Relaxed structures from a DFT study of C on Si's site at the Si core of the basal 90° Shockley partial in SiC (P63mc)

They can include metastable forms and reference structures, such as a clean host or a free molecule. Learned potentials proposed many of the starting structures, and made any amorphous part.

The defect in the dipole's cell (C449Si447), relaxed in r2SCAN:
896
Lattice="19.5527 -20.1928 -1.5565 17.7566 20.1928 1.5522 0 0 12.3107" pbc="T T T"
Si 8.973 -2.388 -0.186
C 8.889 -5.507 -0.064
Si 30.343 -2.055 -0.078
C 17.575 -17.963 -0.021
Si 19.367 -17.341 -0.013
C 19.454 -15.448 -0.014
Si 15.939 -14.796 -0.015
Si 21.242 -14.823 -0.014
C 15.97 -12.907 -0.013
C 21.283 -12.92 -0.015
Si 14.205 -12.28 -0.015
Si 19.512 -12.288 -0.014
Si 24.853 -12.309 -0.02
C 14.204 -10.406 -0.015
C 19.52 -10.396 -0.012
C 24.865 -10.397 -0.014
Si 12.428 -9.795 -0.015
Si 17.741 -9.767 -0.013
Si 23.083 -9.755 -0.012
Si 28.432 -9.758 -0.015
C 12.411 -7.92 -0.02
C 17.72 -7.874 -0.011
C 23.075 -7.844 -0.009
C 28.441 -7.828 -0.008
Si 8.883 -7.357 -0.035
Si 14.17 -7.285 -0.013
Si 19.489 -7.241 -0.009
Si 24.857 -7.198 -0.007
Si 30.232 -7.199 -0.017
C 14.129 -5.407 -0.009
C 19.435 -5.351 -0.007
C 24.827 -5.286 -0.001
C 30.255 -5.282 -0.024
Si 10.643 -4.889 -0.02
Si 5.407 -4.814 -0.022
Si 15.873 -4.749 -0.006
Si 21.201 -4.707 -0.007
Si 32.068 -4.668 -0.015
Si 26.615 -4.618 0.033
C 10.652 -3.058 -0.009
C 5.488 -2.927 -0.02
C 15.774 -2.858 0.002
C 21.087 -2.811 -0.008
C 32.138 -2.752 -0.026
Si 13.988 -2.255 0.004
Si 3.787 -2.238 0.009
Si 19.267 -2.198 -0.003
Si 24.645 -2.119 0.015
C 13.786 -0.366 0.028
C 19.061 -0.313 0
C 36.007 -0.3 -0.01
C 26.561 -2.685 0.095
C 4.051 -0.346 0.069
Si 5.93 0.243 0.121
Si 11.991 0.228 0.071
Si 27.175 0.532 0.393
Si 9.405 0.204 1.201
C 8.07 -3.03 1.362
Si 25.086 0.532 1.411
C 8.968 2.096 1.412
C 20.228 -17.979 1.529
Si 22.038 -17.362 1.533
C 22.119 -15.465 1.527
C 16.807 -15.431 1.523
Si 23.919 -14.85 1.52
Si 18.584 -14.807 1.524
C 13.327 -12.886 1.525
C 18.623 -12.912 1.525
C 23.953 -12.938 1.521
Si 16.857 -12.282 1.524
Si 22.178 -12.295 1.524
C 11.548 -10.417 1.524
C 16.859 -10.398 1.525
C 22.19 -10.394 1.527
C 27.539 -10.406 1.523
Si 9.772 -9.813 1.523
Si 15.083 -9.779 1.525
Si 20.408 -9.761 1.527
Si 25.76 -9.752 1.525
C 9.764 -7.947 1.511
C 15.062 -7.895 1.525
C 20.39 -7.862 1.53
C 25.761 -7.829 1.53
Si 11.528 -7.328 1.525
Si 16.823 -7.257 1.528
Si 22.167 -7.225 1.53
Si 27.548 -7.183 1.535
C 6.255 -5.458 1.515
C 11.508 -5.467 1.529
C 16.772 -5.372 1.532
C 22.118 -5.33 1.533
C 27.556 -5.262 1.548
Si 8.028 -4.879 1.456
Si 13.241 -4.789 1.529
Si 18.526 -4.726 1.533
Si 23.892 -4.675 1.536
Si 29.383 -4.642 1.524
C 2.884 -2.87 1.54
C 13.167 -2.897 1.542
C 18.413 -2.833 1.536
C 23.778 -2.78 1.54
C 29.451 -2.739 1.515
Si 6.37 -2.359 1.525
Si 11.395 -2.312 1.526
Si 16.611 -2.217 1.542
Si 21.942 -2.175 1.536
Si 33.101 -2.162 1.517
C 1.34 -0.316 1.549
C 21.707 -0.292 1.531
C 33.329 -0.271 1.473
Si 19.903 0.328 1.541
Si 35.143 0.34 1.51
Si 29.905 0.407 1.457
C 3.352 2.194 1.549
C 19.731 2.22 1.543
C 30.084 2.289 1.548
Si 5.181 2.797 1.543
Si 10.753 2.758 1.515
Si 16.157 2.822 1.547
Si 21.477 2.863 1.542
Si 31.857 2.893 1.535
C 5.249 4.698 1.534
C 10.689 4.661 1.53
C 16.07 4.713 1.543
C 21.401 4.747 1.547
C 31.922 4.778 1.538
Si 7.056 5.309 1.508
Si 12.47 5.318 1.539
Si 17.841 5.356 1.544
Si 28.434 5.436 1.536
C 7.078 7.231 1.526
C 12.444 7.229 1.541
C 17.799 7.252 1.544
C 23.121 7.279 1.548
C 28.431 7.306 1.535
Si 10.655 7.857 1.537
Si 16.013 7.873 1.543
Si 21.344 7.886 1.545
Si 26.655 7.906 1.547
C 10.658 9.776 1.541
C 16.006 9.769 1.543
C 21.329 9.764 1.543
C 26.646 9.769 1.538
Si 14.228 10.408 1.543
Si 19.558 10.397 1.543
Si 24.869 10.378 1.54
C 24.866 12.247 1.535
C 14.248 12.317 1.544
C 19.571 12.288 1.544
Si 16.038 12.935 1.545
Si 21.346 12.898 1.541
C 16.091 14.83 1.546
C 21.387 14.78 1.542
Si 17.888 15.453 1.547
Si 16.25 18 1.548
Si 27.656 -2.089 1.612
C 11.155 -0.422 1.592
C 16.395 -0.331 1.56
Si 3.148 0.303 1.566
Si 14.572 0.285 1.583
C 14.385 2.178 1.551
C 24.915 2.383 1.557
Si 26.667 2.986 1.61
C 26.669 4.84 1.575
Si 23.152 5.4 1.553
C 17.999 17.349 1.553
C 6.743 -0.524 1.757
C 28.151 -0.24 1.753
C 8.275 -0.528 2.47
Si 8.806 -2.359 2.905
Si 8.882 -7.343 3.045
C 8.877 -5.483 3.019
Si 10.617 -4.834 3.049
C 24.421 -0.237 3.011
C 30.811 -0.244 2.969
Si 32.554 0.365 3.035
Si 7.941 2.72 2.971
C 7.954 4.643 3.025
C 17.573 -17.962 3.06
Si 19.365 -17.34 3.065
C 19.452 -15.447 3.064
Si 15.952 -14.781 3.063
Si 21.241 -14.822 3.064
C 15.978 -12.897 3.065
C 21.282 -12.92 3.063
Si 14.209 -12.278 3.065
Si 19.511 -12.287 3.064
Si 24.855 -12.31 3.057
C 14.206 -10.406 3.065
C 19.52 -10.395 3.066
C 24.867 -10.398 3.064
Si 12.431 -9.8 3.063
Si 17.741 -9.767 3.065
Si 23.084 -9.755 3.066
Si 28.432 -9.756 3.065
C 12.417 -7.93 3.059
C 17.719 -7.874 3.067
C 23.076 -7.844 3.069
C 28.44 -7.826 3.075
Si 14.172 -7.286 3.062
Si 19.488 -7.241 3.069
Si 24.858 -7.197 3.069
Si 30.232 -7.198 3.074
C 14.132 -5.408 3.064
C 19.434 -5.352 3.072
C 24.831 -5.287 3.072
C 30.258 -5.278 3.08
Si 5.407 -4.819 3.064
Si 15.873 -4.747 3.071
Si 21.199 -4.707 3.072
Si 32.083 -4.689 3.071
Si 26.621 -4.617 3.079
C 5.492 -2.941 3.072
C 10.574 -2.938 3.056
C 15.77 -2.854 3.079
C 21.082 -2.815 3.074
C 32.176 -2.796 3.073
C 26.572 -2.685 3.086
Si 3.781 -2.248 3.079
Si 13.979 -2.248 3.086
Si 19.265 -2.199 3.076
Si 24.686 -2.119 3.05
Si 30.407 -2.104 3.054
C 13.701 -0.366 3.14
C 3.968 -0.35 3.109
C 19.053 -0.315 3.074
C 35.985 -0.298 3.066
Si 5.763 0.24 3.145
Si 0.493 0.323 3.088
Si 17.252 0.311 3.087
Si 22.564 0.359 3.055
C 6.067 2.131 3.066
C 11.664 2.121 3.086
C 17.075 2.205 3.083
C 22.36 2.245 3.086
C 32.71 2.257 3.067
Si 13.455 2.783 3.09
Si 18.831 2.843 3.081
Si 24.077 2.926 3.107
Si 34.484 2.872 3.07
Si 29.28 2.994 3.085
C 13.378 4.683 3.081
C 18.744 4.73 3.082
C 24.036 4.797 3.104
C 29.304 4.845 3.078
Si 9.759 5.281 3.065
Si 15.159 5.337 3.083
Si 20.505 5.372 3.085
Si 25.788 5.439 3.11
Si 31.072 5.433 3.077
C 9.758 7.211 3.075
C 15.123 7.241 3.082
C 20.465 7.261 3.084
C 25.773 7.305 3.092
Si 7.978 7.865 3.069
Si 13.334 7.864 3.081
Si 18.685 7.879 3.083
Si 23.997 7.899 3.087
Si 29.312 7.911 3.077
C 13.331 9.772 3.082
C 18.672 9.766 3.082
C 23.984 9.766 3.08
Si 11.552 10.424 3.081
Si 16.898 10.402 3.082
Si 22.212 10.389 3.081
C 11.566 12.35 3.084
C 16.916 12.301 3.083
C 22.216 12.269 3.08
Si 18.698 12.92 3.083
Si 23.99 12.866 3.073
Si 13.362 12.961 3.081
C 18.75 14.81 3.085
C 13.404 14.864 3.079
Si 20.536 15.428 3.083
Si 15.215 15.475 3.084
C 15.316 17.374 3.082
Si 18.906 17.981 3.092
Si 11.821 0.22 3.187
C 27.532 2.372 3.157
Si 27.882 0.561 3.456
Si 8.338 0.213 4.293
C 8.055 -3.008 4.495
Si 29.974 0.54 4.459
C 8.796 2.082 4.502
C 20.227 -17.977 4.604
Si 22.035 -17.359 4.608
C 22.118 -15.463 4.602
C 16.806 -15.433 4.602
Si 18.585 -14.808 4.604
Si 23.919 -14.849 4.596
C 13.325 -12.891 4.604
C 18.623 -12.912 4.604
C 23.953 -12.937 4.596
Si 16.858 -12.28 4.604
Si 22.178 -12.294 4.601
C 11.549 -10.416 4.603
C 16.859 -10.397 4.605
C 22.191 -10.393 4.604
C 27.539 -10.407 4.6
Si 9.773 -9.813 4.599
Si 15.084 -9.776 4.604
Si 20.409 -9.76 4.605
Si 25.76 -9.751 4.603
C 9.765 -7.949 4.584
C 15.061 -7.892 4.604
C 20.392 -7.859 4.607
C 25.76 -7.827 4.609
Si 11.527 -7.326 4.589
Si 16.823 -7.257 4.606
Si 22.17 -7.222 4.608
Si 27.543 -7.174 4.615
C 6.256 -5.464 4.596
C 11.506 -5.461 4.582
C 16.771 -5.371 4.609
C 22.126 -5.324 4.61
C 27.533 -5.238 4.629
Si 8.019 -4.87 4.555
Si 13.247 -4.8 4.603
Si 18.526 -4.726 4.611
Si 23.904 -4.667 4.61
Si 29.337 -4.597 4.608
C 2.885 -2.864 4.62
C 13.181 -2.919 4.613
C 18.412 -2.833 4.615
C 23.812 -2.765 4.605
C 29.337 -2.622 4.602
Si 11.414 -2.365 4.626
Si 6.374 -2.3 4.608
Si 16.612 -2.217 4.618
Si 21.953 -2.173 4.607
Si 33.119 -2.17 4.604
C 1.347 -0.315 4.639
C 16.409 -0.331 4.625
C 21.7 -0.293 4.585
C 33.348 -0.278 4.598
Si 14.598 0.287 4.641
Si 19.898 0.327 4.605
Si 35.148 0.34 4.611
Si 25.133 0.386 4.614
C 3.364 2.189 4.632
C 14.4 2.181 4.624
C 19.726 2.22 4.62
C 24.966 2.282 4.64
C 30.148 2.388 4.612
Si 10.684 2.685 4.598
Si 5.2 2.782 4.626
Si 16.165 2.825 4.622
Si 21.469 2.864 4.622
Si 31.896 2.938 4.609
C 10.655 4.621 4.61
C 5.255 4.688 4.614
C 16.074 4.715 4.621
C 21.398 4.749 4.624
C 31.944 4.809 4.614
Si 7.063 5.295 4.587
Si 12.453 5.298 4.616
Si 17.843 5.357 4.621
Si 23.146 5.413 4.631
Si 28.429 5.443 4.628
C 7.08 7.224 4.604
C 12.436 7.219 4.618
C 17.8 7.253 4.621
C 23.118 7.287 4.626
C 28.428 7.311 4.621
Si 10.653 7.858 4.614
Si 16.015 7.873 4.62
Si 21.342 7.889 4.623
Si 26.654 7.908 4.628
C 10.657 9.777 4.618
C 16.006 9.769 4.621
C 21.328 9.766 4.62
C 26.644 9.769 4.617
Si 14.229 10.41 4.62
Si 19.557 10.397 4.621
Si 24.869 10.381 4.618
C 14.248 12.319 4.62
C 19.569 12.287 4.622
C 24.866 12.252 4.612
Si 16.037 12.935 4.621
Si 21.345 12.897 4.62
C 16.09 14.83 4.622
C 21.386 14.779 4.621
Si 17.887 15.454 4.624
C 17.996 17.353 4.629
Si 16.243 17.999 4.624
Si 27.384 -2.062 4.683
C 6.592 -0.403 4.687
Si 3.172 0.298 4.665
Si 26.677 2.965 4.686
C 26.668 4.827 4.654
C 11.025 -0.535 4.836
C 26.91 -0.231 4.827
C 9.482 -0.555 5.512
Si 8.973 -2.388 5.97
C 17.576 -17.963 6.138
Si 19.368 -17.341 6.144
C 19.454 -15.448 6.143
Si 15.942 -14.793 6.14
Si 21.243 -14.823 6.143
C 15.972 -12.905 6.141
C 21.283 -12.92 6.141
Si 14.207 -12.277 6.141
Si 19.512 -12.287 6.142
Si 24.853 -12.308 6.135
C 14.204 -10.404 6.142
C 19.52 -10.395 6.143
C 24.865 -10.396 6.141
Si 12.429 -9.794 6.14
Si 17.742 -9.766 6.144
Si 23.084 -9.754 6.143
Si 28.432 -9.757 6.14
C 12.411 -7.92 6.136
C 17.72 -7.874 6.145
C 23.076 -7.843 6.147
C 28.441 -7.827 6.148
Si 8.883 -7.356 6.12
Si 14.17 -7.285 6.143
Si 19.489 -7.241 6.146
Si 24.858 -7.195 6.148
Si 30.232 -7.198 6.139
C 8.889 -5.507 6.092
C 14.129 -5.407 6.146
C 19.436 -5.351 6.149
C 30.257 -5.279 6.135
Si 10.643 -4.889 6.136
Si 5.406 -4.813 6.133
Si 15.873 -4.749 6.149
Si 21.201 -4.706 6.149
Si 32.077 -4.682 6.142
C 10.652 -3.058 6.146
C 5.487 -2.927 6.136
C 21.087 -2.811 6.148
C 32.158 -2.779 6.135
Si 30.372 -2.104 6.129
C 24.243 -0.26 6.114
C 30.644 -0.214 6.09
Si 22.498 0.35 6.136
Si 32.49 0.376 6.121
C 11.69 2.122 6.142
C 32.703 2.259 6.147
Si 7.952 2.723 6.09
C 7.958 4.646 6.125
Si 9.76 5.284 6.144
Si 7.978 7.865 6.146
C 24.83 -5.283 6.155
Si 26.62 -4.611 6.193
C 15.774 -2.857 6.157
Si 13.988 -2.255 6.159
Si 3.786 -2.238 6.164
Si 19.267 -2.198 6.152
Si 24.646 -2.114 6.174
C 13.786 -0.366 6.183
C 4.05 -0.345 6.224
C 19.061 -0.312 6.156
C 35.99 -0.3 6.152
Si 11.992 0.228 6.226
Si 0.487 0.324 6.167
Si 17.245 0.311 6.168
C 6.098 2.14 6.182
C 17.071 2.204 6.164
C 22.355 2.245 6.158
C 27.528 2.346 6.239
Si 13.467 2.795 6.154
Si 18.829 2.84 6.161
Si 24.077 2.929 6.164
Si 29.277 2.946 6.166
Si 34.483 2.87 6.153
C 13.383 4.69 6.156
C 18.744 4.729 6.161
C 24.034 4.798 6.165
C 29.298 4.817 6.164
Si 15.162 5.34 6.157
Si 20.504 5.371 6.163
Si 25.791 5.43 6.189
Si 31.067 5.425 6.155
C 9.759 7.213 6.152
C 15.124 7.243 6.158
C 20.465 7.261 6.162
C 25.774 7.3 6.171
Si 13.335 7.863 6.156
Si 18.684 7.879 6.161
Si 23.997 7.898 6.165
Si 29.312 7.914 6.158
C 13.333 9.77 6.158
C 18.672 9.766 6.16
C 23.985 9.765 6.158
Si 11.554 10.42 6.158
Si 16.897 10.402 6.16
Si 22.212 10.388 6.159
C 11.571 12.339 6.162
C 16.915 12.302 6.161
C 22.216 12.268 6.158
Si 18.697 12.921 6.161
Si 23.99 12.863 6.153
Si 13.366 12.955 6.163
C 18.749 14.812 6.163
C 13.413 14.854 6.165
Si 20.535 15.431 6.162
Si 15.22 15.471 6.164
C 15.327 17.369 6.166
Si 18.905 17.982 6.172
C 26.569 -2.675 6.259
Si 5.929 0.243 6.276
Si 27.194 0.532 6.572
Si 9.405 0.204 7.356
C 8.07 -3.03 7.517
Si 8.028 -4.879 7.612
Si 25.094 0.527 7.573
C 8.968 2.096 7.567
C 20.23 -17.979 7.685
C 22.119 -15.465 7.683
C 16.806 -15.431 7.679
Si 23.92 -14.85 7.676
Si 18.584 -14.807 7.681
C 13.328 -12.889 7.681
C 18.623 -12.912 7.681
C 23.954 -12.938 7.676
Si 16.855 -12.285 7.681
Si 22.178 -12.294 7.68
C 11.549 -10.416 7.681
C 16.859 -10.401 7.682
C 22.191 -10.393 7.682
C 27.54 -10.406 7.678
Si 9.773 -9.812 7.679
Si 15.083 -9.779 7.681
Si 20.408 -9.761 7.683
Si 25.76 -9.752 7.68
C 9.764 -7.947 7.666
C 15.062 -7.895 7.681
C 20.391 -7.862 7.685
C 25.762 -7.829 7.686
Si 11.529 -7.328 7.681
Si 16.823 -7.257 7.684
Si 22.167 -7.225 7.686
Si 27.549 -7.182 7.692
C 6.255 -5.458 7.67
C 11.508 -5.466 7.684
C 16.772 -5.372 7.687
C 22.118 -5.33 7.688
C 27.558 -5.26 7.706
Si 13.241 -4.788 7.685
Si 18.526 -4.726 7.688
Si 23.892 -4.675 7.692
Si 29.385 -4.642 7.692
C 2.884 -2.87 7.695
C 13.167 -2.897 7.697
C 18.413 -2.833 7.691
C 23.777 -2.781 7.696
C 29.46 -2.739 7.698
Si 6.37 -2.359 7.68
Si 11.395 -2.312 7.681
Si 16.61 -2.217 7.698
Si 21.941 -2.175 7.692
Si 33.1 -2.164 7.683
C 11.155 -0.422 7.747
C 1.339 -0.315 7.703
C 16.394 -0.331 7.715
C 21.701 -0.293 7.692
C 33.315 -0.273 7.673
Si 3.148 0.303 7.72
Si 14.572 0.285 7.739
Si 19.9 0.328 7.699
Si 35.138 0.34 7.686
Si 29.938 0.417 7.699
C 3.351 2.195 7.704
C 14.384 2.178 7.706
C 19.73 2.22 7.7
C 30.098 2.3 7.698
C 24.928 2.38 7.717
Si 5.181 2.797 7.698
Si 10.753 2.758 7.67
Si 16.156 2.822 7.702
Si 21.475 2.863 7.699
Si 31.868 2.9 7.69
C 5.248 4.698 7.689
C 10.689 4.662 7.686
C 16.069 4.713 7.699
C 21.4 4.748 7.703
C 26.676 4.827 7.741
C 31.926 4.782 7.693
Si 7.056 5.309 7.663
Si 12.47 5.318 7.695
Si 17.84 5.356 7.699
Si 23.151 5.4 7.71
Si 28.434 5.444 7.705
C 7.078 7.232 7.682
C 12.444 7.23 7.696
C 17.799 7.252 7.699
C 23.12 7.279 7.704
C 28.43 7.31 7.699
Si 10.655 7.857 7.693
Si 16.013 7.873 7.699
Si 21.343 7.886 7.701
Si 26.654 7.908 7.705
C 10.658 9.777 7.697
C 16.006 9.768 7.699
C 21.329 9.764 7.698
C 26.645 9.77 7.694
Si 14.228 10.408 7.699
Si 19.558 10.397 7.699
Si 24.868 10.379 7.696
C 24.866 12.247 7.69
C 14.248 12.316 7.702
C 19.57 12.288 7.699
Si 16.037 12.935 7.701
Si 21.346 12.898 7.697
C 16.09 14.83 7.704
C 21.387 14.781 7.697
Si 17.886 15.453 7.704
C 17.996 17.35 7.709
Si 16.245 17.998 7.706
Si 27.67 -2.079 7.784
Si 26.688 2.965 7.78
C 6.743 -0.524 7.912
C 28.189 -0.224 7.963
C 8.276 -0.528 8.626
Si 8.806 -2.359 9.06
Si 7.942 2.72 9.126
C 17.576 -17.96 9.217
Si 19.366 -17.339 9.222
C 19.452 -15.447 9.22
Si 15.94 -14.797 9.219
Si 21.241 -14.822 9.22
C 15.971 -12.908 9.22
C 21.282 -12.919 9.219
Si 14.207 -12.282 9.221
Si 19.511 -12.287 9.22
Si 24.855 -12.31 9.213
C 14.206 -10.409 9.221
C 19.52 -10.396 9.221
C 24.867 -10.398 9.219
Si 12.431 -9.799 9.219
Si 17.741 -9.768 9.221
Si 23.084 -9.755 9.221
Si 28.432 -9.757 9.22
C 12.417 -7.93 9.214
C 17.719 -7.875 9.223
C 23.076 -7.844 9.224
C 28.441 -7.827 9.23
Si 8.882 -7.343 9.2
Si 14.172 -7.286 9.218
Si 19.488 -7.242 9.224
Si 24.858 -7.198 9.225
Si 30.233 -7.2 9.23
C 8.877 -5.482 9.175
C 14.132 -5.408 9.219
C 19.434 -5.353 9.227
C 24.831 -5.288 9.227
C 30.258 -5.283 9.239
Si 5.407 -4.819 9.219
Si 10.617 -4.833 9.204
Si 15.873 -4.747 9.226
Si 21.198 -4.708 9.227
Si 32.074 -4.674 9.228
Si 26.62 -4.617 9.235
C 5.493 -2.941 9.227
C 10.574 -2.938 9.211
C 15.77 -2.854 9.234
C 21.08 -2.816 9.229
C 32.157 -2.766 9.234
C 26.571 -2.684 9.245
Si 3.782 -2.248 9.234
Si 13.979 -2.248 9.241
Si 19.264 -2.2 9.232
Si 24.685 -2.122 9.206
C 19.05 -0.315 9.231
C 35.994 -0.298 9.227
C 24.428 -0.24 9.168
Si 0.498 0.323 9.245
Si 17.25 0.311 9.243
Si 22.566 0.358 9.212
Si 32.527 0.384 9.239
C 6.068 2.131 9.221
C 11.663 2.12 9.241
C 17.074 2.205 9.239
C 22.363 2.245 9.241
C 32.718 2.264 9.224
Si 2.486 2.831 9.246
Si 13.455 2.783 9.245
Si 18.829 2.843 9.236
Si 34.488 2.874 9.229
Si 29.304 2.982 9.244
C 7.954 4.643 9.181
C 13.378 4.683 9.236
C 18.743 4.73 9.238
C 29.313 4.833 9.243
Si 9.759 5.281 9.22
Si 15.159 5.337 9.238
Si 20.503 5.373 9.24
Si 31.075 5.43 9.233
C 9.759 7.211 9.23
C 15.123 7.241 9.238
C 20.464 7.262 9.239
C 25.772 7.304 9.247
Si 7.978 7.865 9.224
Si 13.334 7.864 9.237
Si 18.684 7.879 9.238
Si 23.996 7.899 9.242
Si 29.312 7.912 9.237
C 13.331 9.772 9.238
C 18.672 9.766 9.237
C 23.984 9.766 9.236
Si 11.552 10.424 9.236
Si 16.898 10.402 9.238
Si 22.212 10.389 9.236
C 11.566 12.349 9.24
C 16.916 12.301 9.239
C 22.216 12.269 9.235
Si 18.698 12.92 9.239
Si 23.99 12.866 9.229
Si 13.363 12.961 9.24
C 18.75 14.81 9.241
C 13.404 14.864 9.243
Si 20.536 15.428 9.239
Si 15.215 15.475 9.242
C 15.315 17.375 9.244
Si 18.906 17.981 9.248
Si 30.385 -2.057 9.26
C 13.7 -0.366 9.296
C 3.97 -0.35 9.263
C 30.728 -0.124 9.336
Si 5.764 0.24 9.3
Si 11.821 0.22 9.342
C 27.574 2.34 9.336
Si 24.081 2.926 9.261
C 24.035 4.797 9.259
Si 25.788 5.437 9.266
Si 28.053 0.561 9.724
Si 8.338 0.213 10.448
C 29.955 0.598 10.566
C 9.765 -7.95 10.739
Si 11.527 -7.326 10.744
C 11.506 -5.461 10.737
Si 8.019 -4.87 10.711
C 8.056 -3.008 10.65
C 21.701 -0.295 10.739
C 8.796 2.082 10.657
C 30.134 2.2 10.736
Si 7.064 5.295 10.742
C 20.23 -17.977 10.759
Si 22.036 -17.358 10.764
C 22.119 -15.463 10.757
C 16.802 -15.435 10.757
Si 18.582 -14.809 10.758
Si 23.919 -14.848 10.751
C 13.322 -12.901 10.758
C 18.622 -12.913 10.759
C 23.953 -12.937 10.752
Si 16.854 -12.286 10.759
Si 22.178 -12.294 10.757
C 11.55 -10.417 10.757
C 16.858 -10.401 10.76
C 22.191 -10.394 10.759
C 27.538 -10.407 10.755
Si 9.774 -9.814 10.754
Si 15.083 -9.777 10.759
Si 20.409 -9.761 10.76
Si 25.76 -9.752 10.758
C 15.061 -7.893 10.759
C 20.392 -7.86 10.762
C 25.759 -7.829 10.764
Si 16.823 -7.257 10.761
Si 22.169 -7.223 10.763
Si 27.542 -7.177 10.769
C 6.256 -5.464 10.752
C 16.771 -5.372 10.765
C 22.124 -5.326 10.765
C 27.53 -5.244 10.783
Si 13.247 -4.8 10.759
Si 18.525 -4.727 10.766
Si 23.902 -4.67 10.765
Si 29.333 -4.603 10.762
C 2.887 -2.865 10.775
C 13.181 -2.919 10.769
C 18.411 -2.834 10.77
C 23.809 -2.768 10.758
C 29.313 -2.64 10.753
Si 11.414 -2.365 10.781
Si 6.374 -2.3 10.763
Si 16.612 -2.217 10.773
Si 21.951 -2.175 10.761
Si 33.12 -2.155 10.761
Si 27.387 -2.069 10.838
C 6.592 -0.403 10.842
C 1.355 -0.316 10.793
C 16.408 -0.331 10.781
C 33.364 -0.27 10.758
Si 3.176 0.298 10.82
Si 14.597 0.287 10.797
Si 19.898 0.327 10.76
Si 35.156 0.343 10.77
Si 25.166 0.39 10.752
C 3.366 2.189 10.788
C 14.4 2.181 10.779
C 19.726 2.219 10.774
C 24.975 2.284 10.789
Si 10.684 2.685 10.754
Si 5.201 2.782 10.781
Si 16.164 2.825 10.777
Si 21.469 2.863 10.775
Si 31.874 2.893 10.761
Si 26.688 2.964 10.84
C 10.655 4.621 10.765
C 5.256 4.688 10.77
C 16.074 4.715 10.776
C 21.397 4.749 10.779
C 26.669 4.825 10.806
C 31.922 4.777 10.768
Si 12.453 5.298 10.772
Si 17.843 5.357 10.777
Si 23.144 5.413 10.785
Si 28.432 5.435 10.783
C 7.08 7.224 10.759
C 12.436 7.218 10.773
C 17.8 7.253 10.777
C 23.116 7.287 10.781
C 28.429 7.305 10.776
Si 10.653 7.858 10.77
Si 16.014 7.873 10.776
Si 21.341 7.889 10.778
Si 26.654 7.907 10.782
C 10.657 9.777 10.774
C 16.006 9.769 10.776
C 21.327 9.766 10.776
C 26.645 9.768 10.771
Si 14.228 10.411 10.776
Si 19.557 10.397 10.776
Si 24.869 10.381 10.773
C 14.248 12.32 10.778
C 19.57 12.287 10.777
C 24.867 12.252 10.767
Si 16.038 12.936 10.778
Si 21.345 12.897 10.775
C 16.09 14.831 10.779
C 21.386 14.779 10.776
Si 17.887 15.454 10.78
C 17.997 17.353 10.786
Si 16.246 18 10.783
C 11.025 -0.535 10.992
C 26.971 -0.226 10.979
C 9.482 -0.555 11.668
C 30.54 -0.122 12.044
Si 32.451 0.386 12.238
Si 7.953 2.723 12.245
C 24.259 -0.262 12.252
Si 0.495 0.324 12.32
Si 17.245 0.311 12.323
Si 22.508 0.348 12.282
C 6.098 2.14 12.338
C 11.69 2.122 12.297
C 17.072 2.204 12.319
C 22.355 2.243 12.308
C 32.697 2.261 12.302
Si 13.467 2.795 12.309
Si 18.83 2.84 12.316
Si 24.076 2.93 12.312
Si 29.276 2.89 12.3
Si 34.478 2.869 12.307
C 7.958 4.646 12.28
C 13.383 4.69 12.311
C 18.744 4.729 12.317
C 24.033 4.799 12.316
C 29.303 4.78 12.302
Si 9.76 5.284 12.3
Si 15.162 5.34 12.313
Si 20.504 5.371 12.318
Si 25.787 5.436 12.337
Si 31.062 5.41 12.308
C 9.759 7.213 12.307
C 15.124 7.242 12.314
C 20.465 7.261 12.317
C 25.772 7.303 12.322
Si 7.978 7.865 12.302
Si 13.335 7.863 12.311
Si 18.684 7.879 12.316
Si 23.996 7.899 12.319
Si 29.313 7.912 12.311
C 13.333 9.77 12.313
C 18.672 9.766 12.315
C 23.984 9.766 12.313
Si 11.555 10.42 12.314
Si 16.898 10.402 12.315
Si 22.212 10.388 12.314
C 11.572 12.338 12.318
C 16.916 12.302 12.316
C 22.216 12.268 12.313
Si 18.698 12.921 12.316
Si 23.991 12.863 12.308
Si 13.364 12.961 12.318
C 18.75 14.811 12.318
C 13.409 14.867 12.32
Si 20.536 15.43 12.317
Si 15.218 15.475 12.319
C 15.326 17.372 12.322
Si 18.909 17.982 12.328
C 27.515 2.344 12.395
